Computed values

[DFT-HSE06] HZO (No. 7), substitutional Al on the Hf site next to substitutional Ti on the Hf site, polar orthorhombic phase, Hf and Zr in alternate (001) planes, charge -2, spin 1/2, about C1 symmetry, nucleus: Zr with 7 O at 2.05 to 2.24 Å, 3.39 Å from the atom with the most spin (remark: hardly checked against measurements for such a metal; the isotropic part is numerically unsure by about 3 MHz; the isotropic part lacks core polarization): smallest-magnitude principal value of the ⁹¹Zr hyperfine tensor = -7.73 MHz, intermediate-magnitude principal value of the ⁹¹Zr hyperfine tensor = -8.59 MHz, A(⁹¹Zr) principal value (largest in magnitude) = -8.88 MHz